Calculated properties

Ba5O14V5 (P-3m1, #164), (01-11)-oriented surface, terminated by Ba over O, from the bulk band edges by r2SCAN meta-GGA → VBM depth below vacuum 2.03 eV
IrIn3 (P42/mnm), (100) surface, ending in half a plane of In over IrIn2 by r2SCAN meta-GGA → E_surf 0.85 J m⁻²
magnesium tetraborate (MgB4O7) (Cmcm, #63), (100)-oriented surface, terminated by O over B, from the bulk band edges by HSE06 hybrid DFT → electron affinity (EA) 2.20 eV
CeCu2Ge2 (I4/mmm, #139), (103)-oriented surface, terminated by Cu over Ge by r2SCAN meta-GGA → E_surf 1.06 J m⁻²
barium antimonate (BaSb2O6) (P-31m, #162), Mo_Sb by r2SCAN with HSE06 band edges → number of unpaired electrons per defect of charge +1 0.00, number of unpaired electrons per defect of charge 0 1
D019 Co3Pt (P63/mmc, #194), (10-11)-oriented surface, terminated by 2 Co over CoPt by r2SCAN meta-GGA → work function 4.48 eV
AgGaSSe (Cc, #9), (11-1)-oriented surface, terminated by S over Ga, from the bulk band edges by HSE06 hybrid DFT → electron affinity (EA) 4.59 eV
zinc-blende GaAs (F-43m), As on Ga's site next to As on Ga's site by HSE06 hybrid DFT (remark: shallow levels aren't counted) → maximum stable charge 3 e